First-principles data

compound & symmetry & theory & remark & ScAuSn–ScAuZn mixing energy (P-62m endmembers as reference) [meV/atom] \\
\hline
Sc3Au3ZnSn2 & Amm2 & HSE06 & doubtful: the cell and its end members may not have kept one structure & -42.18 \\